Calculated properties

- Sr2TiSnO6 [I4/m]: hybrid DFT (HSE06) (remark: doubtful: the step to a band edge, which was taken from another method's bands, may not hold here) theoretical smallest direct gap 4.712 eV
- YGa3 [Pm-3m], on the lattice of ScGa3: DFT (LDA) (remark: doubtful) average v_F 7.029 10⁵ m/s